Within r2SCAN+rVV10, the reaction OH* + HCOOH → O2CH* + H2O (surface group's replacement) on hydroxylated bixbyite In2O3(111) (3.4 bridging OH nm⁻²) (cell cross-section 1.78 nm² parallel to the surface) (remark: a more strongly bound state lies off this path) is found to have a zero-point correction to the adsorption energy before reaction of 0.04 eV. A silicon substitutional on phosphorus in InP (charge 0, spin 1/2, about Cs symmetry, nucleus: P with 4 In at 2.55 to 2.57 Å, 4.16 Å from the atom with the most spin) was studied in DD-PBE0 on HSE06 geometries (remark: sensitive to the k-mesh), where its net spin on the atom (in its Voronoi cell) equals 0.026 electrons. Within r2SCAN, interstitial Ar in Ni2Si (Pnma) (another low site, Ar takes a site of Si and pushes that atom out, Ar next to 10 Ni and 1 Si, host Si/Ni displaced off the lattice sites, 0.21 Å from the nearest ideal Si site) is found to have a Bader charge of Ar of -0.18 e and a Bader volume of Ar of 13.3 Å³. the reaction CH3Cl* → CH3* + Cl* on Si-terminated Mo5Si3(110) was studied in RPBE//rev-vdW-DF2 (remark: the reactant is unbound in this method, so this means little), where its activation barrier from the adsorbed reactant equals 0.33 eV. An O atom (bonded to 2 In and 2 Ga; 2.89 Å from the defect) at an O vacancy holding one H (charge +1; as H on metal; the missing O was bonded to 1 In and 2 Ga; nearest metals Ga at 1.7 Å, In at 2.1 Å, Ga at 2.3 Å, Ga at 3.2 Å and Ga at 3.4 Å) in non-crystalline In-Ga oxide of metal composition In:Ga = 1:5 was studied in r2SCAN (remark: such values missed their lab check; a learned potential made the glass), where its quadrupole coupling C_Q of ¹⁷O equals -3.16 MHz and its field-gradient asymmetry η equals 0.26. EtSH adsorbed on GaN(10-10), with one F on each top Ga and one H on each top N (associative (non-dissociative) adsorption at 1.01 nm⁻²) was studied in r2SCAN+rVV10 (remark: not checked against measurements), where its adsorption energy (negative if bound) equals -0.75 eV. Within RPBE on r2SCAN geometries, indium diffusion via vacancies in hexagonal VN (P-6m2) (replacing vanadium, with a vanadium-site vacancy as its partner) (remark: the same calculation in r2SCAN missed its lab check; a structure wasn't relaxed in its final electronic state) is found to have an activation energy of diffusion at a fixed vacancy concentration of 1.80 eV. Within r2SCAN, an O atom (bonded to 1 In and 3 Zn; 3.47 Å from the defect) (the lower in coupling of 2 such) at an O vacancy with one H 4.2 Å away (charge -1; as H on metal; the missing O was bonded to 2 In and 2 Zn; the metals nearest to the vacant site are In at 1.6 Å, Zn at 2.0 Å, Zn at 2.5 Å, In at 3.1 Å and Zn at 3.3 Å) in amorphous In-Zn oxide (In:Zn = 1:2) (remark: such values missed their lab check; a learned potential made the glass; it may ionize in a larger cell; metals trap two of the electrons, and in HSE06 such forms are almost never as stable as charge +1) is found to have a quadrupole coupling C_Q of ¹⁷O of -2.82 MHz and a field-gradient asymmetry η of 0.25. The band of the antisymmetric Si-O stretch of O bonded to two Si (the lower in wavenumber of 2 such; one mode per cell) at the reacting site after the step O-H* + O-SiMe2(NMe2)* → (O)2SiMe2* + HNMe2 (earlier: SiMe2(NMe2)2 binds at O-H and loses NMe2 as HNMe2) on a-SiO2 (4.1 OH/nm²) (cell covering 1.5 square nanometres) was studied in PBEsol (remark: such values missed their lab check in r2SCAN+rVV10; one small patch, and a learned potential made the glass; the product may have lower forms), where its harmonic wavenumber equals 918 cm-1. Within HSE06-D3(BJ)//r2SCAN+rVV10, the reaction Ni(NH3)* + NH3(g) → Ni(NH3)2* at a top Ni atom (originally bonded to 5 F) on NiF2(110) surface (simulation cell with a 1.20 nm² cross-section parallel to the surface) (remark: not checked against measurements) is found to have a reaction energy of the ligand's uptake of -0.08 eV. Within ωB97X-D3(BJ), the WO(NH2)3F + NH3 → WO(NH2)4 + HF TS (protolysis, gas phase) (S = 0 pathway) is found to have a H-F distance (forming bond) of 1.02 Å and a H-F Mayer bond order (forming bond) of 0.72. Within r2SCAN, substitutional Si replacing Hf at the monoclinic HfO2 (011) twin boundary (Hf-site substitution at 2.2 Å from the boundary plane, charge 0, 1.13 nm² per solute atom) (remark: not checked against measurements) is found to have a segregation energy from a substitutional site in bulk HfO2 (negative if bound) of -0.28 eV. a shorted capacitor of polar (Pca21) Hf0.5Zr0.5O2 (001) between N-ended TiN(111) electrodes (10 cation planes thick, ordered alloy, rock-salt TiN strained to fit the film, abrupt single-domain model, polarization counted from cubic fluorite) was studied in RPBE on r2SCAN+rVV10 geometries (remark: the same calculation in HSE06 missed its lab check; an electrode reconstructed), where its electron barrier (interface that the polarization points away from) equals 2.35 eV, its electron barrier (interface that the polarization points toward) equals 3.92 eV, its hole barrier (interface that the polarization points away from) equals 1.82 eV and its hole barrier (interface that the polarization points toward) equals 0.25 eV. Zn on C's site in C (Fd-3m) (charge +1, spin 3/2, about Td symmetry, nucleus: C with 4 C at 1.50 to 1.55 Å, 1.5 Å from the atom with the most spin, mean of 12 alike) was studied in DD-PBE0 on HSE06 geometries, where its isotropic ¹³C hyperfine coupling a equals -3.76 MHz, its axial ¹³C hyperfine coupling b (A∥ = a + 2b) equals 1.08 MHz and its net spin on the atom (in its Voronoi cell) equals 0.017 electrons. Within B3LYP-D4/C-PCM, the third transition state of the Hf-O cleavage reaction in the aqueous etching of HfO2 by HF (modeled with the Hf(OH)3-OHf(OH)3 cluster) (no further explicit waters, etchant at 1 mol/L, a path on which the metal first binds the new group; at this point: Hf-O breaks) is found to have a Hf-O distance (bond to the leaving group) of 3.397 Å and a magnitude of the imaginary frequency of 85 cm-1. Within r2SCAN ΔSCF on HSE06 geometries, an added Cl atom (bonded to 2 Ga at 2.34 to 2.46 Å with an angle of 76°; 1.0 Å into the amorphous SiO2 from the interface at the Ga face (0001) of GaN) at a Ga dangling bond (backed by three N) with added Cl (charge 0; 0.1 Å into the amorphous SiO2 from the interface at the Ga face (0001) of GaN) in a stack of SiO2/GaN stack with interfaces on the polar GaN faces (remark: atoms' shifts narrowly missed their lab check; one small model of the interface) is found to have a core-level Cl 2p3/2 binding energy (from the valence band maximum of GaN, calibrated to one measured line) of 197.18 eV. A fluorine substitutional on oxygen complexed with a phosphorus substitutional on silicon in tetragonal ZrSiO4 (I41/amd) (charge 0, Cs symmetry, atom: the defect's F, with 2 Zr and 2 O as neighbours) was studied in r2SCAN, where its on-site force constant (stiffest axis, with all other atoms held) equals 14.9 eV/Å², its on-site force constant (middle axis, with all other atoms held) equals 8.55 eV/Å² and its on-site force constant (softest axis, with all other atoms held) equals 2.49 eV/Å². Within transition-state theory on HSE06-D3(BJ)//r2SCAN+rVV10, the etch step O3(g) → O (on 1 S) + O2 (near the surface, with no covalent bond to it) (O3 breaking its O-O bond) on 1L WS2 (simulation cell with a 1.39 nm² cross-section parallel to the surface) (remark: not checked against measurements; a spin crossing wasn't calculated; its electronic state is in doubt) is found to have a log10 of the rate constant of crossing the barrier in s⁻¹ (from the adsorbed state, 25 °C) of -3.1. Within r2SCAN ΔSCF on r2SCAN+rVV10 geometries, a Ti atom (bonded to 4 N) of intact adsorbed Ti(NMe2)4 on adsorbate-free W (110) facet (adsorbed at an areal density of 0.88/nm²) (remark: not checked against measurements; at best metastable, as a reacted form is lower; less sure for a transition metal in a compound) is found to have a core-level Ti 2p3/2 binding-energy shift (relative to Ti bonded to 4 N in gaseous Ti(NMe2)4, after adding the adsorbate-free surface's work function) of -0.89 eV, an initial-state part of the Ti 2p3/2 shift (relative to Ti bonded to 4 N in gaseous Ti(NMe2)4, after adding the adsorbate-free surface's work function) of 2.01 eV and a final-state (screening) part of the Ti 2p3/2 shift (relative to Ti bonded to 4 N in gaseous Ti(NMe2)4, after adding the adsorbate-free surface's work function) of -2.90 eV. Within binary-encounter-Bethe (BEB) theory on G0W0 levels//ωB97X-D3(BJ), gaseous BCl(OH) (name: chloro(hydroxo)boron) (remark: not checked against measurements) is found to have an electron energy at the peak of the ionization cross section of 76 eV. Within HSE06, Bi on Si's site next to Pt on Si's site in diamond cubic Si (Fd-3m) (net spin 1 μB at charge 0 and 0 μB at charge -1, in a metastable form at charge -1) (remark: the spin is unsure; such values missed their lab check) is found to have an emission width at 0 K (electron capture at charge 0) of 0.08 eV and an emission width at 0 K (hole capture at charge -1) of 0.08 eV. Within r2SCAN ΔSCF on r2SCAN+rVV10 geometries, a Co atom (in C12H10Co2O6; bonded to 4 C and Co, and to O of the surface) of reacted dicobalt hexacarbonyl tert-butylacetylene (rearranged) on hydroxylated monoclinic ZrO2(-111), with 4.5 bridging OH per nm² (coverage 0.75 per nm²) (remark: its lab check passed, but had no case like this; its calibration, in a metal, may not carry over; other products may be lower; less sure for a transition metal in a compound) is found to have a core-level Co 2p3/2 binding energy (from the vacuum level of the adsorbate-free surface, calibrated to one measured line) of 786.06 eV. An O atom (bonded to 2 In, 1 Ga and 1 Zn at 2.07 to 2.16 Å) in amorphous indium gallium zinc oxide with an atomic ratio of In:Ga:Zn = 3:2:1 (undefected host, quenched structure no. 3) was studied in HSE06 on r2SCAN geometries (remark: such values missed their lab check; a learned potential made the glass), where its quadrupole coupling C_Q of ¹⁷O equals 2.71 MHz. SiMe4 adsorbed on fluorinated anatase TiO2(101), with 5.2 terminal F and 5.2 bridging F per nm² (associative (non-dissociative) adsorption at 0.86 nm⁻²) was studied in r2SCAN+rVV10 (remark: not checked against measurements), where its adsorption energy (negative if bound) equals -0.35 eV.